bilayer TaS2 by r2SCAN+rVV10 → normal stiffness 70.5 GPa/nm, tangential stiffness 22.9 GPa/nm, interlayer gap d_gap (nucleus to nucleus) 2.986 Å
AgNH₃Br bilayer by r2SCAN+rVV10 (remark: this method failed a lab check: normal stiffness) → normal stiffness 49.9 GPa/nm